Computed values

[r2SCAN+rVV10] Pca2_1 Hf0.5Zr0.5O2 (001) slab in vacuum (4 cation layers), polar axis c, Hf and Zr in alternate planes, with 1 × (OH⁻ added on the positive face and H⁺ added on the negative face) per 26 Å² cell (remark: not checked against measurements): avg. O bond length (O CN = 2, negative polar face) = 2.01 Å, average Bader charge of O bonded to 2 cations at the negative polar face = -1.24 e, avg. O bond length (O CN = 3, negative polar face) = 2.16 Å, average Bader charge of O bonded to 3 cations at the negative polar face = -1.35 e, average cation–OH bond length for 2-fold coordinated OH on the negative polar surface = 2.19 Å, mean q_Bader of OH bound to 2 cations (P− surface) = -0.68 e
[r2SCAN+rVV10] Pca2_1 HfO2 (011) slab in vacuum (12 cation layers), polar axis c, bare (remark: not checked against measurements; it may have no barrier to the lower form; only metastable): average M–O_2c bond length on the positive polar face = 2.01 Å, average net atomic charge (Bader) of oxygen with 2 cation neighbors at the polarization's positive face = -1.30 e, average M–O_3c bond length on the positive polar face = 2.12 Å, average net atomic charge (Bader) of oxygen with 3 cation neighbors at the polarization's positive face = -1.31 e
[r2SCAN+rVV10] Pca2_1 ZrO2 (101) slab in vacuum (8 cation layers), polar axis c, at +1.5% biaxial strain, bare (remark: not checked against measurements; it may have no barrier to the lower form; only metastable): avg. O bond length (O CN = 2, negative polar face) = 2.02 Å, average Bader charge of O bonded to 2 cations at the negative polar face = -1.26 e, avg. O bond length (O CN = 3, negative polar face) = 2.15 Å, average Bader charge of O bonded to 3 cations at the negative polar face = -1.32 e
[r2SCAN+rVV10] unsupported 13-cation-layer slab model of the (10-10) surface of α-Al2O3 (corundum, R-3c), indexed on a 4.8 × 4.8 × 13.0 Å cell, bare (remark: not checked against measurements): mean bond distance from surface O to its 2 nearest-neighbor cations = 1.76 Å, average Bader charge of surface O_2c = -1.63 e, mean bond distance from surface O to its 3 nearest-neighbor cations = 1.88 Å, average Bader charge of surface O_3c = -1.66 e
[r2SCAN+rVV10] unsupported (100) thin film of I41/amd anatase TiO2 with a thickness of 8 metal-atom layers, 2×1 cell, with 4 H2O taken up on each face per 72 Å² cell (remark: not checked against measurements): mean bond distance from surface O to its 2 nearest-neighbor cations = 1.84 Å, average Bader charge of surface O_2c = -1.06 e, mean bond distance from surface O to its 3 nearest-neighbor cations = 1.97 Å, average Bader charge of surface O_3c = -1.19 e, mean OH–cation bond distance for surface OH with 1 cation neighbour = 1.96 Å, mean Bader charge of surface μ_1-OH = -0.65 e
[r2SCAN+rVV10] β-Ga2O3 film (C2/m phase, (001) orientation, free-standing, 4 cation layers), indexed on a 12.2 × 3.0 × 5.8 Å cell, bare (remark: not checked against measurements; it may have no barrier to the lower form; only metastable): average metal–oxygen bond distance for O bonded to 2 cations on the side with the higher vacuum level = 1.76 Å, mean Bader charge on O atoms coordinated to 2 cations on the higher-vacuum-level face = -1.22 e, average metal–oxygen bond distance for O bonded to 3 cations on the side with the higher vacuum level = 1.94 Å, mean Bader charge on O atoms coordinated to 3 cations on the higher-vacuum-level face = -1.25 e, average metal–oxygen bond distance for O bonded to 4 cations on the side with the higher vacuum level = 2.06 Å, mean Bader charge on O atoms coordinated to 4 cations on the higher-vacuum-level face = -1.30 e